Computed values

With RPBE//rev-vdW-DF2, we obtain for the reaction TiCpCl3* → TiCl3* + (Cp)* on Si-terminated C54-TiSi2(111) precovered with 8.8 Si per nm² (cell cross-section 1.36 nm^2) (remark: the reactant is unbound in this method, so this means little) a forward barrier Ea,fwd, referenced to the adsorbed reactant of 2.13 eV. Calculations on bulk AlP (F-43m) in which Se substitutes for 6.25% of the P (N_Se = 1.5×10²¹ cm⁻³) (neutral dopants in a periodic supercell, undoped r2SCAN lattice parameters, without SOC) with TASK on r²SCAN geometries (remark: not checked against measurements) yield a number of free electrons donated by each dopant atom of 1. With RPBE//rev-vdW-DF2, we obtain for H loss from cyclo[CH(CH3)CH2CH2CH2CH2]* to the surface, giving cyclo[C(CH3)CH2CH2CH2CH2]* + H*, on Hf/N-terminated HfN(100) (remark: the reactant is unbound in this method, so this means little) a forward barrier Ea,fwd, referenced to the adsorbed reactant of 1.96 eV. Calculations on the aqueous oxidation of the Si-H bond of SiH-H on an edge of a ten-atom cage cut from silicon and capped with H, as on a (100) face (a cluster model of silicon) by H2O2 with NH3 (3 further explicit waters, etchant at 1 mol/L, its parts already together, multistep oxidation) with ωB97M-V/SMD//B3LYP-D4 (remark: this method missed its lab check; probably too high, as this functional overestimates saddles with a long O-O bond) yield a ΔG(TS2) vs. separated reactants (O–H formation, Si–H and O–O scission, H transfer, 25 °C) of 108.8 kJ mol⁻¹. With r²SCAN+rVV10, we obtain for the tin sulfide SnS2 in P-3m1, no. 164 (1T, (0001)[-1100] shear, other stresses relaxed) (remark: the indices depend on the axes' setting, which may be turned 180° about c from the usual one) a gap between the layers (at 0% shear strain) of 3.029 Å, a gap between the layers (at 1.4% shear strain) of 3.031 Å, a gap between the layers (at 3.5% shear strain) of 3.046 Å, a gap between the layers (at 7% shear strain) of 3.102 Å, a gap between the layers (at 8.8% shear strain) of 3.144 Å and a gap between the layers (at 10.5% shear strain) of 3.194 Å. With TASK, we obtain for In substituting for Si, plus added H, near the SiO2/Si(001) interface in structural model 3 (3.4 angstroms inside the silicon from interface 1) (remark: one site in one model; a metastable level in HSE06; the passivant doesn't stay bonded at the defect; its rebonding leaves an atom further out short of a bond; its depth differs with its charge; the same calculation in HSE06 missed its lab check) a trap energy ET − EV for the -1/-2 transition, referenced to the Si valence band of 0.94 eV. Calculations on bare Ru(10-10) following nitrogen adsorption, 1.1 × 10¹⁴ cm⁻² N added (0.92 nm^2 surface supercell) with rev-vdW-DF2//r²SCAN+rVV10 (remark: r2SCAN+rVV10 missed its lab check on level shifts; r2SCAN+rVV10's magnetism here may be an artefact) yield an electronic work function of 5.16 eV and a change in work function from the unmodified surface of 0.14 eV. Calculations on an extra Co atom in organosilicate glass (SiCOH) with one methyl group to three Si (q = +1, EF = Eg/2 above the VBM, average of the lowest-energy sites of all cells) with r2SCAN (remark: not checked against measurements; the glass is a bond-switching model) yield a solution energy with respect to elemental bulk Co of 2.76 eV and a solution energy referenced to the isolated Co atom of -1.87 eV. With HSE06 on r²SCAN geometries, we obtain for an O atom (bonded to 4 Zn; 3.23 Å from the defect) at an O vacancy holding one H (charge -1; as H on metal; the missing O was bonded to 1 In and 3 Zn; nearest metals Zn at 1.9 Å, Zn at 2.0 Å, Zn at 2.1 Å, In at 2.6 Å and Zn at 3.1 Å) in amorphous indium-zinc oxide (1:5 In:Zn) (remark: such values missed their lab check; a learned potential made the glass; metals trap two of the electrons, and in HSE06 such forms are almost never as stable as charge +1) a ¹⁷O NMR quadrupolar coupling parameter C_Q of 3.11 MHz. Calculations on the La-Ta pair (La_Zr–Ta_Hf) in ordered Hf0.5Zr0.5O2 in Pc, no. 7 (polar orthorhombic phase, Hf and Zr in alternate (001) planes, charge +1, spin 1/2, about C1 symmetry, nucleus: Hf with 7 O at 2.02 to 2.28 Å, 4.02 Å from the atom with the most spin) with DD-PBE0 on HSE06 geometries (remark: a lower, rearranged state exists) yield an atomic spin population (Voronoi partitioning) of 0.008 electrons. With LAK on r²SCAN geometries, we obtain for GaAlAs2 (P-4m2) with Te on 3.12% of the As sites (6.8×10²⁰ cm⁻³) (ordered alloy, periodic array of neutral dopants, at the undoped r2SCAN lattice, no spin-orbit coupling) (remark: the same calculation in HSE06 missed its lab check) a free-carrier optical mass for light polarised along c (rigid-band host, equal electron concentration) of 0.395 m_e and a basal-plane (⊥ c) electron conductivity mass of the pristine host under equivalent rigid-band n-type doping of 0.337 m_e. Calculations on Mg on In's site next to interstitial H in zinc-blende InP in F-43m (charge 0) with r2SCAN yield a net Bader charge of one phosphorus atom located 2.4 Å from the centre of the defect of -0.08 e, a q_Bader(P) averaged over 3 atoms 2.8 Å from the defect center of -1.10 e, a q_Bader(In) averaged over 3 atoms 3.9 Å from the defect center of 0.82 e, a q_Bader(In) averaged over 4 atoms 4.2 Å from the defect center of 0.83 e and a q_Bader(In) averaged over 3 atoms 4.6 Å from the defect center of 0.81 e. Calculations on the reaction AlH(Me-amd)* → AlH* + Me-amd* on Al/Cu-terminated θ-CuAl2(101) (Me-amd: N,N'-dimethylacetamidinate) with harmonic transition-state theory on optB88-vdW//rev-vdW-DF2 (remark: the same calculation in rev-vdW-DF2 missed its lab check on barriers) yield a log10 kf(200 °C) in s⁻¹ of 2.5, a log10 kf(300 °C) in s⁻¹ of 4.1, a log10 kf(400 °C) in s⁻¹ of 5.1 and a log10 of the reverse reaction rate per site in s⁻¹ at unit coverages and 300 °C of 7.7. Calculations on TaCl5 adsorbed on Si-terminated TaSi2(10-12) precovered with 11.8 Si per nm² (1.53 nm² cell) with optB88-vdW//rev-vdW-DF2 (remark: the same calculation in rev-vdW-DF2 missed its lab check on clean surfaces; a ligand has nearly left the adsorbed molecule; the clean surface was searched harder than the layer) yield a change in adsorption energy relative to the clean surface (positive = weaker binding) of 0.31 eV. Calculations on GaSe-prototype InS (one layer) over a polar α-In2Se3-prototype In2S3 monolayer ((1×1)/(1×1) cell, polar layer strained to fit, dipole directed at the GaSe-type InS on the fourfold-metal side) with r²SCAN+rVV10 (remark: not checked against measurements) yield an energy per unit area required to separate the layers of 15.00 meV/Å^2, an interlayer distance between facing atomic planes of 3.010 angstrom, an electrostatic potential difference (top vacuum minus bottom vacuum) of 1.634 V and an electron transfer from the polar layer to GaSe-type InS of 0.28 ×10¹² cm⁻². Calculations on a free-standing 1.77 nm thick (111) film of cobalt silicide CoSi in P213, no. 198 (28 atomic layers thick, inequivalent surfaces, Co termination on top, cleaved 0.71 Å above the next Si plane) with r2SCAN (remark: magnetic here, unlike the bulk, perhaps spuriously) yield a separation of atomic planes 1 and 2 from the top after relaxation of 0.479 angstrom, a separation of atomic planes 2 and 3 from the top after relaxation of 0.732 angstrom and a separation of atomic planes 3 and 4 from the top after relaxation of 0.937 angstrom. Calculations on F trapped at a vacancy of B in TiB2 in P6/mmm (F next to 3 Ti and 4 B) with PBEsol on rescaled r²SCAN geometries (remark: not checked against measurements) yield a ZPE-uncorrected E_bind(F_i–vacancy) with attraction taken as positive of 3.46 eV and a F–vacancy binding energy (relative to interstitial F, positive for attraction, with r2SCAN ZPE correction) of 3.47 eV. With PBEsol on r²SCAN+rVV10 geometries, we obtain for a free-standing α-Al2O3(0001) thin film (corundum, R-3c, 7 cation layers) (indexed on a 4.8 × 4.8 × 13.0 Å cell, 2×2 supercell, clean, 1 Ga substituting for Al per 78 Å² cell in the outermost cation layer) (remark: the same calculation in r2SCAN+rVV10 missed its lab check) a segregation energy of Ga from the film's middle, negative if favorable of -0.648 eV per Ga. Calculations on V/TaC(100) (single adatom, bare surface) with RPBE (remark: the same calculation in r2SCAN+rVV10 missed its lab check on metal adatoms) yield an adsorption energy referenced to the isolated gas-phase atom (negative if bound) of -2.765 eV. Calculations on rutile GeO2:Cl (P42/mnm) with Cl_O on 3.12% of O sites, 2.2×10²¹ cm⁻³ (neutral dopants in a periodic supercell, undoped r2SCAN lattice parameters, without SOC) with HSE06 on r²SCAN geometries (remark: this method missed its lab check) yield a calculated Δ(EC − EV) on doping for the host-like band edges of -0.220 eV. With r2SCAN, we obtain for a Zn atom (neighbours O at 1.95, 1.97, 2.00 and 2.12 Å; nearest metal Zn at 2.82 Å; 4.72 Å from the defect) at an O vacancy holding one H (charge 0; as H on metal; the missing O was bonded to 1 In, 2 Ga and 1 Zn; nearest metals Zn at 1.7 Å, Ga at 1.9 Å, Ga at 2.3 Å, In at 2.7 Å and Ga at 3.2 Å) in amorphous phase of In-Ga-Zn-O with 1:3:6 cation stoichiometry (remark: a learned potential made the glass; it may ionize in a larger cell; this form is never the stable one in HSE06) a s contribution to the local spin moment in the PAW sphere of 0.008 electrons, an α minus β p-electron population in the atom's PAW sphere of 0.011 electrons and a spin-up minus spin-down d occupation in the atom's PAW sphere of 0.015 electrons. Calculations on gaseous i-Si4H10 (name: isotetrasilane) with binary-encounter-Bethe (BEB) theory on G0W0 levels//ωB97X-D3(BJ) (remark: not checked against measurements) yield a total cross section for ionization by electron impact at 12 eV of 0.780 Å², a total cross section for ionization by electron impact at 15 eV of 3.68 Å², a total cross section for ionization by electron impact at 20 eV of 8.69 Å², a total cross section for ionization by electron impact at 30 eV of 14.9 Å², a total cross section for ionization by electron impact at 50 eV of 18.3 Å² and a total cross section for ionization by electron impact at 70 eV of 18.1 Å². With HSE06, we obtain for the Si-vacancy pair (Si_Hf–V_Hf) in zircon-type HfSiO4 (most stable configuration of each charge state) (remark: not checked against measurements) a ΔV_rel (q = -2, EF = EV) of 9.5 Å^3, a relaxation volume ΔV_rel of the -2 charge state, Fermi energy at the conduction band edge of 1.6 Å^3, a dE_f/dε_∥ ((001) biaxial strain, tension positive, charge state -2, EF = E_VBM) of -54 meV/%, a lowest slope of formation energy vs. tensile strain among defect orientations, uniaxial stress along [100], charge -2, Fermi level at the valence band maximum of -72 meV/% and a max ∂E_form/∂ε for [100] uniaxial stress, tension positive, maximum taken over orientations, charge state q = -2, εF = VBM of 21 meV/%. Calculations on Al(CH3)2Br* → Al(CH3)2* + Br* on the Al-terminated D0₂₃ ZrAl3(110) surface with r²SCAN+rVV10//rev-vdW-DF2 (remark: this method puts whole depositions too far uphill) yield a reaction energy relative to isolated adsorbed species, without coadsorbate interactions of -0.02 eV. Calculations on an additional Cl atom in a-Ru37Ta37N26 (no ZPVE, mean of per-cell values) with r2SCAN (remark: not checked against measurements; a most stable site has a host atom moved to another place, and a lower one may have been missed; a site's energy may be too low, if the glass itself settled; a learned potential made the glass) yield a lowest site solution energy per atom referenced to gaseous Cl2 of -0.21 eV. Calculations on bare Nb(110) following sulfur adsorption, 3.3 × 10¹⁴ cm⁻² S added (0.92 nm^2 surface supercell) with r²SCAN+rVV10 (remark: this method missed its lab check on level shifts) yield an electronic work function of 4.95 eV and a change in work function from the unmodified surface of 0.26 eV. With r²SCAN ΔSCF on r²SCAN+rVV10 geometries, we obtain for a Si atom (in C6H18ClGaSbSi2; bonded to 3 C and Sb; one of 2 alike) of the adsorbed product of the step O-GaCl2* + Sb(SiMe3)3 → O-GaCl(Sb(SiMe3)2)* + SiMe3Cl (earlier: GaCl3 monomer binds at O-H and loses Cl as HCl) on α-cristobalite SiO2(101) slab with single (Q3) silanols at a coverage of 4.9 nm⁻² (coverage 0.61 × 10¹⁴ cm⁻²) (remark: not checked against measurements; the product may have lower forms) an initial-state part of the Si 2p3/2 shift (relative to Si bonded to 3 C and Sb in gaseous Sb(SiMe3)3) of 0.63 eV. With r2SCAN, we obtain for the Li-N pair (Li_Ga–N_O) in beta-Ga2O3 in C2/m, no. 12 (charge +1, at a 3-fold site of O and a 4-fold site of Ga, C1 symmetry, atom: the defect's Li, with 4 O, 1 N and 1 Ga as neighbours) a highest single-atom vibrational wavenumber with all other atoms frozen of 663 1/cm, a middle principal Einstein frequency of the atom with the rest of the lattice held fixed of 447 1/cm and an Einstein wavenumber along the softest principal axis (all other atoms fixed) of 368 1/cm. With harmonic transition-state theory on rev-vdW-DF2, we obtain for the reaction HI* → H* + I* on Si-terminated Mo3Si(110) precovered with 6.7 I per nm² (cell cross-section 1.35 nm^2) (remark: this method missed its lab check on clean surfaces' barriers) a log10 kf(200 °C) in s⁻¹ of 8.2, a log10 kf(300 °C) in s⁻¹ of 9.0, a log10 kf(400 °C) in s⁻¹ of 9.6 and a log10 of the reverse reaction rate per site in s⁻¹ at unit coverages and 300 °C of 8.4. Calculations on the aqueous cleavage of the Si-O bond of Si(OCH3)2(CH2OC(O)(CH2CH2CH3))-OCH3 by acid hydrolysis with H3O⁺ (associative pathway, 3 additional explicit waters, etchant concentration 1 mol/L) with LC-ωPBE-D3(BJ)/SMD//B3LYP-D4 (remark: this method missed its lab check; probably too high, as the hydronium must stay beside the bond) yield a relative free energy of the product complex (PC) at 25 °C, with the sum of the isolated reactants set to zero of 22.8 kJ mol⁻¹. With r²SCAN+rVV10 on rev-vdW-DF2 geometries, we obtain for an ordered monolayer of the carboxylic acid C12H22O2 (R-COOH → RCOO* + ½ H2, R = undec-10-enyl) on bare W(110) (4.72 molecules per nm², 1 per cell) (remark: not checked against measurements; a carboxylate has bent over, and binds through its carbon too) a reaction energy per molecule relative to the uncoated surface and gas-phase molecules (negative = favorable) of -3.20 eV. Calculations on a Zn atom (bonded to 4 O; 3.04 Å from the defect) at interstitial H (charge -1; as H on metal; nearest metals Zn at 1.7 Å, Zn at 2.0 Å, Zn at 2.4 Å, Zn at 2.5 Å and Zn at 2.9 Å) in amorphous Ga-Zn oxide (Ga:Zn = 1:5) with LAK on r²SCAN geometries (remark: such values missed their lab check; a learned potential made the glass; usually not the lowest form at this charge; the sign means little, as η is near 1) yield a ⁶⁷Zn C_Q of -21.3 MHz.